DFT results

According to r2SCAN, Ru at the Hf position (Ru_Hf) in monoclinic HfO2 (N↑ − N↓ equivalent to 2 μB at q = 0 and 1 μB at q = -1) (remark: such energies were too low in their lab check) has a vertical emission energy for radiative electron capture at charge state 0 of 1.58 eV and a vertical optical transition energy for electron ionization at q = -1 of 3.13 eV.